DFT results

r²SCAN predicts that an O atom (bonded to 2 In, 1 Ga and 1 Zn; 3.20 Å from the defect) at an O vacancy (charge 0; the missing O was bonded to 1 In, 1 Ga and 2 Zn; nearest metals Ga at 1.5 Å, Zn at 1.7 Å, In at 2.3 Å, Zn at 2.6 Å and Zn at 3.3 Å) in amorphous InGaZnO4 (remark: such values missed their lab check; a learned potential made the glass; the sign means little, as η is near 1) has a C_Q (e²qQ/h) of ¹⁷O of 1.31 MHz and an asymmetry η_Q of the quadrupole coupling tensor of 0.97.